crystal	space group	theory	result
La2RhPt3Sb4	P-4m2	r2SCAN	electrons per atom (filled shells, La 5d) 2.1; band centre from the Fermi level (filled shells, La 5d) -2.60 eV; electrons per atom (filled shells, La 4f) 0.2; band centre from the Fermi level (filled shells, La 4f) -1.80 eV; electrons per atom (filled shells, Rh 4d) 8.5; band centre from the Fermi level (filled shells, Rh 4d) -2.17 eV
YIr2Si	I41/amd	r2SCAN	electrons per atom (filled shells, Y 4d) 2.0; band centre from the Fermi level (filled shells, Y 4d) -2.97 eV; electrons per atom (filled shells, Ir 5d) 8.1; band centre from the Fermi level (filled shells, Ir 5d) -3.23 eV; electrons per atom (filled shells, Si 3p) 2.8; band centre from the Fermi level (filled shells, Si 3p) -4.43 eV
C20H18B2N2O12	P-1, #2	r2SCAN+rVV10	electrons per atom (filled shells, C 2p) 2.6; band centre from the valence band top (filled shells, C 2p) -4.57 eV; electrons per atom (filled shells, H 1s) 0.6; band centre from the valence band top (filled shells, H 1s) -6.02 eV; electrons per atom (filled shells, B 2p) 1.3; band centre from the valence band top (filled shells, B 2p) -3.93 eV
Co3Si	Pnma, #62	r2SCAN	electrons per atom (filled shells, Co 3d) 7.9; band centre from the Fermi level (filled shells, Co 3d) -2.30 eV; electrons per atom (filled shells, Si 3p) 3.0; band centre from the Fermi level (filled shells, Si 3p) -4.95 eV